Q: What does r²SCAN give for CaAl3SiN5 (space group P2_1, #4)?
A: The net spin moment is 0.0 μ_B/atom.

Q: What does r2SCAN+U with independent particles and HSE06's gap, at 589 nm give for LiNiVO4 (space group P4_122, #91) (gap: HSE06, wavelength: 589, thickness: 500)?
A: The refractive index at 589 nm (for photon energies below the direct gap) is 2.26 and the birefringence Δn at 589 nm for a photon energy below the direct gap is 0.004.